Calculations on gaseous Ir(CNMe) (name: (methyl isocyanide)iridium) with ωB97M-V//ωB97X-D3(BJ) yield an Ir 5d AO contribution to the excess-electron MO (optimized anion) of 98 % and an RMS orbital radius of the additional electron in the relaxed negative ion of 1.1 Å.
Calculations on gaseous Ir(NH2) (name: amidoiridium) with ωB97M-V//ωB97X-D3(BJ) yield an Ir 5d AO contribution to the excess-electron MO (optimized anion) of 81 %, a N 2p AO contribution to the excess-electron MO (optimized anion) of 10 %, a residual weight of the relaxed anion's extra-electron orbital after projecting out the occupied free-atom shells of 4 % and an RMS orbital radius of the additional electron in the relaxed negative ion of 1.4 Å.
With ωB97M-V//ωB97X-D3(BJ), we obtain for gaseous IrH3 (name: iridium trihydride) an Ir 5d AO contribution to the excess-electron MO (optimized anion) of 53 %, an Ir 6s AO contribution to the excess-electron MO (optimized anion) of 35 %, a H 1s AO contribution to the excess-electron MO (optimized anion) of 10 % and an RMS orbital radius of the additional electron in the relaxed negative ion of 1.6 Å.
With ωB97M-V//ωB97X-D3(BJ), we obtain for gaseous IrCl3(NH2) (name: amidotrichloroiridium) (remark: a ground state's spin is unsure) an Ir 5d AO contribution to the excess-electron MO (optimized anion) of 66 %, a Cl 3p AO contribution to the excess-electron MO (optimized anion) of 31 % and an RMS orbital radius of the additional electron in the relaxed negative ion of 1.8 Å.
With ωB97M-V//ωB97X-D3(BJ), we obtain for gaseous IrF2(OH) (name: difluoro(hydroxo)iridium) an Ir 5d AO contribution to the excess-electron MO (optimized anion) of 76 %, an O 2p AO contribution to the excess-electron MO (optimized anion) of 21 % and an RMS orbital radius of the additional electron in the relaxed negative ion of 1.3 Å.
With ωB97M-V//ωB97X-D3(BJ), we obtain for gaseous IrF(CO)2 (name: dicarbonylfluoroiridium) an Ir 5d AO contribution to the excess-electron MO (optimized anion) of 35 %, a C 2p AO contribution to the excess-electron MO (optimized anion) of 22 %, a C 2s AO contribution to the excess-electron MO (optimized anion) of 14 %, an O 2p AO contribution to the excess-electron MO (optimized anion) of 10 %, a F 2p AO contribution to the excess-electron MO (optimized anion) of 5 % and an Ir 6s AO contribution to the excess-electron MO (optimized anion) of 4 %.
Calculations on gaseous IrMeCl3 (name: trichloro(methyl)iridium) with ωB97M-V//ωB97X-D3(BJ) (remark: a ground state's spin is unsure) yield an Ir 5d AO contribution to the excess-electron MO (optimized anion) of 70 %, a Cl 3p AO contribution to the excess-electron MO (optimized anion) of 28 % and an RMS orbital radius of the additional electron in the relaxed negative ion of 1.7 Å.
With ωB97M-V//ωB97X-D3(BJ), we obtain for gaseous IrMeF2 (name: difluoro(methyl)iridium) an Ir 5d AO contribution to the excess-electron MO (optimized anion) of 80 %, a F 2p AO contribution to the excess-electron MO (optimized anion) of 13 % and an RMS orbital radius of the additional electron in the relaxed negative ion of 1.3 Å.
With ωB97M-V//ωB97X-D3(BJ), we obtain for gaseous Ir(CO)(NO) (name: carbonyl(nitrosyl)iridium) (remark: spin-contaminated) an Ir 5d AO contribution to the excess-electron MO (optimized anion) of 35 %, a N 2p AO contribution to the excess-electron MO (optimized anion) of 29 %, an O 2p AO contribution to the excess-electron MO (optimized anion) of 17 %, a C 2p AO contribution to the excess-electron MO (optimized anion) of 12 %, a residual weight of the relaxed anion's extra-electron orbital after projecting out the occupied free-atom shells of 7 % and an RMS orbital radius of the additional electron in the relaxed negative ion of 2.0 Å.
With ωB97M-V//ωB97X-D3(BJ), we obtain for gaseous IrCp(C2Me2) (name: (2-butyne)(cyclopentadienyl)iridium) an Ir 5d AO contribution to the excess-electron MO (optimized anion) of 55 %, a C 2p AO contribution to the excess-electron MO (optimized anion) of 39 % and an RMS orbital radius of the additional electron in the relaxed negative ion of 2.0 Å.
Calculations on gaseous IrCp(SMe2) (name: (cyclopentadienyl)(dimethyl sulfide)iridium) with ωB97M-V//ωB97X-D3(BJ) yield an Ir 5d AO contribution to the excess-electron MO (optimized anion) of 47 %, a C 2p AO contribution to the excess-electron MO (optimized anion) of 26 %, an Ir 6s AO contribution to the excess-electron MO (optimized anion) of 10 %, a S 3p AO contribution to the excess-electron MO (optimized anion) of 6 %, a residual weight of the relaxed anion's extra-electron orbital after projecting out the occupied free-atom shells of 7 % and an RMS orbital radius of the additional electron in the relaxed negative ion of 2.0 Å.
With ωB97M-V//ωB97X-D3(BJ), we obtain for gaseous Ir(C2H4) (name: (ethylene)iridium) (remark: a ground state's spin is unsure; spin-contaminated) an Ir 5d AO contribution to the excess-electron MO (optimized anion) of 98 % and an RMS orbital radius of the additional electron in the relaxed negative ion of 1.1 Å.
With ωB97M-V//ωB97X-D3(BJ), we obtain for gaseous Ir(hfac)(C2H4) (name: (ethylene)(hexafluoroacetylacetonato)iridium) an Ir 5d AO contribution to the excess-electron MO (optimized anion) of 77 %, an Ir 6s AO contribution to the excess-electron MO (optimized anion) of 14 %, a C 2p AO contribution to the excess-electron MO (optimized anion) of 6 % and an RMS orbital radius of the additional electron in the relaxed negative ion of 1.4 Å.
Calculations on gaseous IrHCl2 (name: dichlorohydridoiridium) with ωB97M-V//ωB97X-D3(BJ) yield an Ir 5d AO contribution to the excess-electron MO (optimized anion) of 76 %, a Cl 3p AO contribution to the excess-electron MO (optimized anion) of 18 %, an Ir 6s AO contribution to the excess-electron MO (optimized anion) of 6 % and an RMS orbital radius of the additional electron in the relaxed negative ion of 1.5 Å.
With ωB97M-V//ωB97X-D3(BJ), we obtain for gaseous IrCp(CO) (name: carbonyl(cyclopentadienyl)iridium) an Ir 5d AO contribution to the excess-electron MO (optimized anion) of 54 %, a C 2p AO contribution to the excess-electron MO (optimized anion) of 36 %, an O 2p AO contribution to the excess-electron MO (optimized anion) of 7 % and an RMS orbital radius of the additional electron in the relaxed negative ion of 1.9 Å.
Calculations on gaseous IrI2 (name: iridium diiodide) with ωB97M-V//ωB97X-D3(BJ) yield an Ir 5d AO contribution to the excess-electron MO (optimized anion) of 88 %, an I 5p AO contribution to the excess-electron MO (optimized anion) of 11 % and an RMS orbital radius of the additional electron in the relaxed negative ion of 1.5 Å.